* Rh₂Si (space group Pnma, No. 62): revPBE spin magnetic moment of Rh 0.00 μB